CO adsorbed on clean Si(100)-(2×2), primitive cell, buckled dimers, non-dissociative adsorption, θ = 0.85 nm⁻² by r2SCAN+rVV10 => Bader charge on the adsorbate (net, positive for electron loss) -0.42 e, ΔE_vac on adsorption -0.09 eV
the gas-phase reaction Co(C2Me2)(CO)2(NO) → Co(C2Me2)(CO)(NO) + CO, C2Me2: 2-butyne by ωB97M-V//PBE0-D3(BJ) (remark: this method missed its lab check; the functionals disagree widely; spin-contaminated) => bond-breaking enthalpy at 298 K 47.6 kJ mol⁻¹, ΔG_rxn at 298 K and 1 bar 5 kJ mol⁻¹, ΔG_rxn at 500 K and 1 bar -25 kJ mol⁻¹, ΔG_rxn at 700 K and 1 bar -53 kJ mol⁻¹
AlMe2(OiPr) adsorbed on hydroxylated monoclinic ZrO2(-111), with 4.5 bridging OH per nm², coverage 0.75 per nm², intact by r2SCAN+rVV10 (remark: a bond of the surface opens) => deformation energy of the surface 0.84 eV, deformation energy of the adsorbate 1.10 eV, interaction energy between the deformed adsorbate and the deformed surface -5.09 eV, nonlocal correlation contribution to the adsorption energy (dispersion) -0.55 eV
wurtzite AlN with 4.17% Hf on the cation sublattice and 4.17% C on the anion sublattice, zero pressure, one Al₄₆Hf₂C₂N₄₆ SQS by r2SCAN (remark: the same calculation in r2SCAN+rVV10 missed its lab check) => optical dielectric constant normal to the c-axis 4.41, ε_∞,∥ 4.67
pair of neutral P and Rb atoms in vacuum, lowest state found, E(AB) − E(A) − E(B) by scalar-relativistic Hartree-Fock (remark: not checked against measurements) => interatomic potential energy U(r) at r = 1.1 Å 83.24 eV, interatomic potential energy U(r) at r = 1.2 Å 56.32 eV, interatomic potential energy U(r) at r = 1.3 Å 38.23 eV, interatomic potential energy U(r) at r = 1.4 Å 26.24 eV, interatomic potential energy U(r) at r = 1.5 Å 18.34 eV, interatomic potential energy U(r) at r = 1.6 Å 13.12 eV
gas-phase reaction SiI3CH2CHCH2 → CH2CHCH2I + SiI2 by rev-vdW-DF2//PBE0-D3(BJ) (remark: not checked against measurements) => heat of reaction, ΔH, at 298 K 229.3 kJ mol⁻¹
gaseous CH2ClBr, name: bromochloromethane by r2SCAN-D4//ωB97X-D3(BJ) (remark: not checked against measurements; not a one-electron transition, so may not be a spectrum's first strong band) => anion vertical detachment energy (anion consists of loosely bound fragments) 3.39 eV
gas-phase dissociation IrCp(CO)(CNMe)⁺ → IrCp(CNMe) + CO⁺, CNMe: methyl isocyanide by ωB97M-V//ωB97X-D3(BJ) (remark: not checked against measurements; a ground state's spin is unsure) => ΔE_diss(0 K) 10.59 eV